According to RPBE on r²SCAN geometries, one impact of a neutral 35 eV Ar atom on initially bare Si(100), with buckled dimers (p(2×2)), after adding 13.5 F per nm² (incident along the normal, aimed at a point 0.1 Å from the highest Si atom, on a line that passes 1.30 Å from F 0.8 Å above the top and 1.50 Å from F 0.6 Å above the top, slab at 0 K) (remark: not checked against measurements; one trajectory, not a mean) has an energy of the relaxed post-impact slab and all outgoing species at rest, relative to the initial slab plus the isolated projectile of 2.43 eV.